At the r2SCAN meta-GGA level, a Ga atom (bonded to 4 O; to 5 O without the defect; 2.51 Å from the defect) at interstitial H (charge -1; as a hydroxyl; nearest metals Zn at 2.4 Å, Ga at 2.5 Å, Ga at 2.5 Å, In at 2.7 Å and Zn at 3.2 Å) in amorphous-phase InGaZnO4 (remark: such values missed their lab check; a learned potential made the glass; metals trap two of the electrons, and in HSE06 such forms are almost never as stable as charge +1; includes a lasting rearrangement of the glass) shows a ⁷¹Ga QCC (C_Q) of 7.8 MHz and a quadrupolar asymmetry of 0.34.